Computed values

Si(111), with one H on each top Si atom, those unreacted Si-H bonds that were held in place (8 per cell) around the step Si-H* + HfCl4 → Si-HfCl3* + HCl, 1.2 nm² cell by finite-field PBEsol (remark: not checked against measurements; the product may have lower forms; each bond is taken as a local mode) => combined infrared band strength of their stretches following the step, for polarisation normal to the surface 46 km/mol
(101)-oriented alpha-cristobalite SiO₂ with 4.9 Q3 Si-OH surface sites per nm², those unreacted O-H bonds that were held in place (3 per cell) around the step O-H* + HfCl4 → O-HfCl3* + HCl, in-plane cell area of 1.6 nm² by finite-field PBEsol (remark: not checked against measurements; each bond is taken as a local mode) => total integrated IR intensity of their stretching bands before the step (out-of-plane polarization) 23 km/mol
amorphous HfO2 with 6.7 OH per nm², those unreacted O-H bonds that were held in place (1 per cell) around the step O-H* + O-HfCl3* → (O)2HfCl2* + HCl (earlier: HfCl4 binds at O-H and loses Cl as HCl), 1.2 nm² cell by finite-field PBEsol (remark: not checked against measurements; one small patch, and a learned potential made the glass; each bond is taken as a local mode) => total integrated IR intensity of their stretching bands before the step (out-of-plane polarization) 33 km/mol
zinc-blende ZnS(110), with one H2S for each top Zn, a third of them split into SH and H, those unreacted S-H bonds that were held in place (5 per cell) around the step S-H* + MoO2Cl2 → S-MoO2Cl* + HCl, 1.2 nm² cell by finite-field PBEsol (remark: not checked against measurements; the product may have lower forms; each bond is taken as a local mode) => combined infrared band strength of their stretches following the step, for polarisation normal to the surface 34 km/mol
hydroxyl-covered monoclinic ZrO₂(-111) with 4.5 bridged OH groups per nm², those unreacted O-H bonds that were held in place (5 per cell) around the step O-H* + SiMe3(NMe2) → O-SiMe3* + HNMe2, in-plane cell area of 1.3 nm² by finite-field PBEsol (remark: not checked against measurements; each bond is taken as a local mode) => total integrated IR intensity of their stretching bands before the step (out-of-plane polarization) 24 km/mol